Simulation summary

formula & space group & theory & remark & mixing energy relative to InGaSe$_{3}$ and InAlSe$_{3}$ in the Cc structure [meV atom⁻¹] \\
\hline
ordered InAl$_{0.5}$Ga$_{0.5}$Se$_{3}$ & P1 & DFT-LDA & doubtful: it includes the strain energy of another functional's geometry & 0.387 \\